DFT results

C in Fd-3m, Si on C's site next to interstitial H, net spin 1 μB at charge 0 and 0 μB at charge -1, in a metastable form at charge 0 | HISS (remark: the pair isn't bound at some charges; such barriers missed their lab check, and real ones can be far lower) | Marcus electron-capture barrier, q = 0: 1.84 eV
hydroxylated monoclinic HfO2(-111) surface (2.3 terminal OH/nm², 2.3 bridging OH/nm²), O atom (in C2CoNO3; bonded to N) of the adsorbed product of the step Co(CO)3(NO) → Co(CO)2(NO)* + CO, adsorbed at an areal density of 0.76/nm² | r2SCAN ΔSCF on r2SCAN+rVV10 geometries (remark: its lab check passed, but had no case like this; the product may have lower forms) | initial-state contribution to the O 1s core-level shift relative to the substrate peak: 3.10 eV
amorphous In2O3, O atom (bonded to 3 In at 2.04 to 2.20 Å), defect-free, quenched sample 6 | HSE06 on r2SCAN geometries (remark: such values missed their lab check; a learned potential made the glass) | NQCC C_Q for ¹⁷O: 4.78 MHz
hexagonal La2O3(0001) surface, bare, etch step *OH + *OH → *O + H2O(g) (H2O forming from OH and a neighbouring OH; once the site has reacted with 2 HBr), lateral cell size: 1.20 nm² | RPBE//r2SCAN+rVV10 (remark: not checked against measurements; the initial surface may have a lower form; the product is barely a minimum) | reverse activation energy relative to the adsorbed products: 0.02 eV